{"compound": "HgGaTe2", "space_group": "I4/mcm, tetragonal", "method": "vdW-DF-cx", "ΔHf [eV atom⁻¹]": -0.19}
{"compound": "Nb2NiAl3", "space_group": "R-3m", "method": "TM", "ΔHf [eV atom⁻¹]": -0.53}
{"compound": "Pb3Ag2Zn2P4", "space_group": "P-3m1, trigonal", "method": "BLYP", "remark": "doubtful: it includes the strain energy of another functional's geometry", "ΔHf [eV atom⁻¹]": 0.06}
{"compound": "HfZrN2", "space_group": "C2/m", "method": "SCAN", "remark": "doubtful: it includes the strain energy of another functional's geometry", "ΔHf [eV atom⁻¹]": -1.99}
{"compound": "Sc5RuPd4", "space_group": "P4/mmm, tetragonal", "method": "DFT (PBEsol)", "ΔHf [eV atom⁻¹]": -0.85}
{"compound": "Al6N2P3As", "space_group": "P3m1, trigonal", "method": "SCAN+rVV10", "ΔHf [eV atom⁻¹]": -0.70}
{"compound": "Ba4Sr3MgGe4", "space_group": "Pm, monoclinic", "method": "DFT (r2SCAN)", "ΔHf [eV atom⁻¹]": -0.63}
{"compound": "La6LuSe8", "space_group": "Fm-3m, cubic", "method": "hybrid DFT (HSE06)", "ΔHf [eV atom⁻¹]": -2.19}
{"compound": "MnCo", "space_group": "P4/mmm, tetragonal", "method": "DFT (PBEsol)", "remark": "not the ground state", "ΔHf [eV atom⁻¹]": -0.01}
{"compound": "PtBiSn6", "space_group": "R-3, rhombohedral", "method": "vdW-DF3-opt2", "ΔHf [eV atom⁻¹]": -0.10}
{"compound": "Bi3O4Br", "space_group": "P4/mmm", "method": "hybrid DFT (HSE06)", "ΔHf [eV atom⁻¹]": -1.18}
{"compound": "Be4ZnS5", "space_group": "I-4m2", "method": "hybrid DFT (HSE06)", "ΔHf [eV atom⁻¹]": -1.11}
{"compound": "Li2SiTe3", "space_group": "Imm2, orthorhombic", "method": "MACE-MPA-0 (machine-learned potential)", "ΔHf [eV atom⁻¹]": -0.54}
{"compound": "Rb2CuNiF6", "space_group": "Fm-3m", "method": "DFT (r2SCAN)", "ΔHf [eV atom⁻¹]": -2.44}
{"compound": "ZrNi2SiGe", "space_group": "I4mm, tetragonal", "method": "vdW-DF-C09", "remark": "doubtful: it includes the strain energy of another functional's geometry", "ΔHf [eV atom⁻¹]": -0.71}
{"compound": "Zr4PtIn2Ga", "space_group": "I4mm, tetragonal", "method": "r2SCAN+SOC", "remark": "doubtful: it includes the strain energy of another functional's geometry", "ΔHf [eV atom⁻¹]": -0.60}
{"compound": "MnFe2Pt", "space_group": "I-4m2", "method": "RPA@PBEsol", "remark": "not the ground state; doubtful: it includes the strain energy of another functional's geometry", "ΔHf [eV atom⁻¹]": 0.01}
{"compound": "KBi2NbO6", "space_group": "C2/m, monoclinic", "method": "DFT (r2SCAN)", "remark": "doubtful: it includes the strain energy of another functional's geometry", "ΔHf [eV atom⁻¹]": -2.02}
{"compound": "HfTi2N3", "space_group": "C2/m, monoclinic", "method": "SCAN", "remark": "doubtful: it includes the strain energy of another functional's geometry", "ΔHf [eV atom⁻¹]": -1.97}
{"compound": "ZrSiC2", "space_group": "R3m, rhombohedral", "method": "DFT (r2SCAN)", "ΔHf [eV atom⁻¹]": -0.17}
{"compound": "Pd2Se", "space_group": "P63/mmc, hexagonal", "method": "DFT (PBEsol)", "ΔHf [eV atom⁻¹]": -0.18}
{"compound": "Sn2CdZnSe4", "space_group": "I-42m, tetragonal", "method": "DFT (r2SCAN)", "ΔHf [eV atom⁻¹]": -0.40}
{"compound": "HfTaV2Ge2", "space_group": "P4mm, tetragonal", "method": "PET-OMAD-S (machine-learned potential)", "ΔHf [eV atom⁻¹]": -0.56}
{"compound": "MoAu4", "space_group": "C2/m", "method": "MACE-MPA-0 (machine-learned potential)", "ΔHf [eV atom⁻¹]": 0.26}
{"compound": "Ca2LiGa3Al4", "space_group": "P-4m2, tetragonal", "method": "DFT (PBEsol)", "ΔHf [eV atom⁻¹]": -0.32}
{"compound": "ScIr2Co", "space_group": "P4/mmm", "method": "hybrid DFT (HSE06)", "remark": "doubtful: it includes the strain energy of another functional's geometry", "ΔHf [eV atom⁻¹]": -0.55}
{"compound": "Y2AuPt3", "space_group": "P4mm, tetragonal", "method": "TM", "ΔHf [eV atom⁻¹]": -0.79}
{"compound": "Zr3Pt2Se10", "space_group": "C2/m, monoclinic", "method": "r2SCAN+D3(BJ)", "ΔHf [eV atom⁻¹]": -1.10}
{"compound": "BaSrTiS4", "space_group": "I4mm, tetragonal", "method": "hybrid DFT (HSE06)", "ΔHf [eV atom⁻¹]": -1.91}
{"compound": "SbICl6", "space_group": "P-421m, tetragonal", "method": "r2SCAN+D3(BJ)", "ΔHf [eV atom⁻¹]": -0.65}
{"compound": "La2YMn4Sn4", "space_group": "Immm", "method": "MS0", "remark": "not the ground state; doubtful: it includes the strain energy of another functional's geometry", "ΔHf [eV atom⁻¹]": -0.44}
{"compound": "In3Se4", "space_group": "R-3m, rhombohedral", "method": "r2SCAN+D3(BJ)", "ΔHf [eV atom⁻¹]": -0.66}